First-principles data

We ran r2SCAN+rVV10 on VPtS2Se2 [C2/m] and found that its net magnetic moment is 0.2 μB per atom.